[HSE06 ΔSCF on r2SCAN+rVV10 geometries] hydroxylated wurtzite ZnO(0001), with 5.6 bridging OH per nm², Zn atom (in C2H5OZn; bonded to O, and to 2 O of the surface) of the adsorbed product of the step O-ZnEt* + H2O2 → O-Zn(OEt)* + H2O (earlier: ZnEt2 binds at O-H and loses Et as C2H6), coverage 0.92 per nm² (remark: its lab check passed, but had no case like this; the slab has an unscreened polarization field; the slab's own field lowers the top's lines by roughly 0.2 eV against the substrate's; the product may have lower forms): Zn 2p3/2 CLS relative to the substrate component = 0.48 eV
[r2SCAN+rVV10] single Zr atom adsorbed on Ni(100) (remark: this method missed its lab check on metal adatoms; the adatom is metastable, as it's lower once it enters or rearranges the surface): E_b of the adatom relative to the free atom (negative = bound) = -6.584 eV
[r2SCAN on HSE06 geometries] C-type Y2O3, Ca dopant on an Y site complexed with H in an interstitial position (Ca_{Y}–H_{i}), charge -1, spin 1/2, on the Y site with 6 O at a mean 2.28 Å, about C1 symmetry, nucleus: O with 1 H at 2.09 Å, 3 Y at 2.24 to 2.32 Å and 1 Ca at 2.38 Å, 2.09 Å from the atom with the most spin (remark: this charge is never the stable one): oxygen-17 quadrupole coupling constant (QCC) = -3.14 MHz, Voronoi spin population of the atom = 0.205 electrons
[binary-encounter-Bethe (BEB) theory on G0W0 levels//ωB97X-D3(BJ)] gaseous BF2Cl, name: chlorodifluoroborane (remark: not checked against measurements): total EI cross section (200 eV) = 5.72 Å², total EI cross section (500 eV) = 3.60 Å², total EI cross section (1000 eV) = 2.25 Å²
[r2SCAN ΔSCF on HSE06 geometries] SiO2/Al0.25Ga0.75N (polar faces), Al atom (bonded to 1 H at 1.73 Å and 4 N at 1.93 to 1.97 Å; bonded to the added H; 4.0 Å into the Al0.25Ga0.75N from the interface at the N face (000-1) of Al0.25Ga0.75N) at interstitial H (charge -1; 4.5 Å into the Al0.25Ga0.75N from the interface at the N face (000-1) of Al0.25Ga0.75N) in a stack (remark: atoms' shifts narrowly missed their lab check; one small model of the interface; the frozen core made Al's shifts 12% off in test molecules): Al 2p binding energy shift with respect to the same atom without the defect = -0.68 eV
[rev-vdW-DF2] atomic hydrogen adsorbed on the Si-terminated (10-12) surface of TaSi2 with 7.9 preadsorbed CH3O per nm², surface cell area 1.53 nm² (remark: the surface itself rearranges; the layer rearranges into a lower form than its reference; the layer has a lower arrangement that the search missed; the search may have missed a lower arrangement of the layer; may include a further rebuilding of the surface): total net Bader charge summed over the adsorbate atoms = -0.52 e, work function change upon adsorption, ΔΦ = -0.04 eV, highest unscaled harmonic adsorbate frequency ω_max = 1571 1/cm
[DFT (PBEsol)] Ga-substituted polar orthorhombic Hf0.25Zr0.75O2 with Ga on 6.25% of cation sites and 1.56% of the O sites vacant to compensate it, 0 GPa, Zr23Hf7Ga2O63 quasirandom supercell, single configuration, single domain, 1-axis on the long axis, 3-axis on the polarization vector as defined from cubic fluorite (remark: not checked against measurements): stiffness matrix element C44 = 67 GPa, stiffness matrix element C55 = 60 GPa, stiffness matrix element C66 = 98 GPa
[r2SCAN+rVV10 with HSE06 band edges] Mg3CdTe4 in No. 215, Pd dopant on a Mg site (PdMg), alloy with ordered site occupancies: zero-phonon line for hole capture in charge state -1 = 1.44 eV, structural relaxation energy after a defect of charge -1 captures a hole = 0.24 eV, avg. phonon energy (h⁺ capture at q = -1) = 18 meV, lower-bound estimate of the Huang–Rhys parameter S for hole trapping in charge state -1 = 13.2, classical hole capture barrier (q = -1) = 1.47 eV, emission linewidth at 300 K for hole capture by the -1 charge state = 0.27 eV
[HSE06 hybrid DFT] an O vacancy near the interface of amorphous La2O3 on amorphous HfO2, 0.5 Å into the amorphous HfO2 from interface 1, at a site bonded to 2 Hf + 2 La (remark: one site in one model; this method missed its lab check): effective correlation energy U (negative for negative-U behavior), charge state 0 = 0.67 eV, effective correlation energy U (negative for negative-U behavior), charge state -1 = 0.12 eV
[HSE06 on r2SCAN geometries] amorphous phase of In-Ga-Zn-O with 1:4:1 cation stoichiometry, O atom (bonded to 3 Ga; 1.90 Å from the defect) at interstitial H (charge -1; as a hydroxyl; nearest metals Ga at 2.4 Å, Ga at 2.5 Å, Ga at 2.6 Å, Ga at 3.0 Å and In at 3.1 Å) (remark: such values missed their lab check; a learned potential made the glass; metals trap two of the electrons, and in HSE06 such forms are almost never as stable as charge +1): C_Q(¹⁷O) = 4.24 MHz
[HSE06 on r2SCAN+rVV10 geometries] freestanding (001)-oriented Hf0.5Zr0.5O2 thin film 6 cation layers thick, cut from the ferroelectric orthorhombic Pca2_1 phase, polar axis c, Hf and Zr in alternate planes, at +1.5% biaxial strain, bare, faces named by its polarization as cut (remark: not checked against measurements; the film left that phase as it relaxed, and what it became depends on the search; the k-mesh can miss a band edge): electron affinity (positive polarization face) = 2.86 eV, electron affinity of the negative polar surface = 2.86 eV
[LAK on r2SCAN geometries] a-In2O3, O atom (bonded to 5 In; 2.77 Å from the defect) at interstitial H (charge -1; as H on metal; nearest metals In at 1.8 Å, In at 2.0 Å, In at 2.9 Å, In at 3.1 Å and In at 3.1 Å) (remark: such values missed their lab check; a learned potential made the glass; usually not the lowest form at this charge; includes a lasting rearrangement of the glass; the sign means little, as η is near 1): C_Q(¹⁷O) = -1.17 MHz
[ωB97X-D3(BJ)] activated complex in the gas-phase protolytic reaction between RuO(OH)F3 and H2O that yields RuO(OH)2F2 and HF, S = 0 pathway: bond-breaking Ru···F distance = 2.17 Å, MBO(Ru–F) for the breaking bond = 0.41, bond-breaking H···O distance = 1.18 Å, MBO(H–O) for the breaking bond = 0.52, Ru-O distance (forming bond) = 2.04 Å, MBO of the forming Ru–O bond = 0.67
[r2SCAN+rVV10] a single W adatom on Mo(110) with Pb in a quarter of its top layer (remark: not checked against measurements; the adatom is metastable, as it's lower once it enters or rearranges the surface; the added element's arrangement is assumed): lowest-barrier direction's hop activation energy = 1.930 eV, activation energy for adatom exchange with a surface atom = 1.666 eV
[rev-vdW-DF2 on r2SCAN+rVV10 geometries] one Sc atom on free-standing monolayer 1T-HfSe2 with one Se vacancy in the upper face (remark: the same calculation in r2SCAN+rVV10 missed its lab check; a site away from the opening is lower): binding energy at the most stable site, relative to the free atom (positive = bound) = 3.86 eV, most favorable site energy, adatom on the perfect sheet as reference = 0.29 eV
[r2SCAN+rVV10] orthorhombic (Pca2_1) Hf0.5Zr0.5O2(001) ferroelectric capacitor with W(110) electrodes at zero bias, 8 cation planes thick, ordered alloy, bcc W strained to fit the film, abrupt single-domain model, polarization counted from cubic fluorite, with Hf in place of all the outermost cations at its top interface, polarized toward the top interface, planes counted from the interface that the polarization points away from (remark: not checked against measurements): average Bader charge of the cations in cation plane 1 = 2.45 e, average Bader charge of the cations in cation plane 2 = 2.67 e, average Bader charge of the cations in cation plane 3 = 2.67 e, average Bader charge of the cations in cation plane 4 = 2.67 e, average Bader charge of the cations in cation plane 5 = 2.67 e, average Bader charge of the cations in cation plane 6 = 2.67 e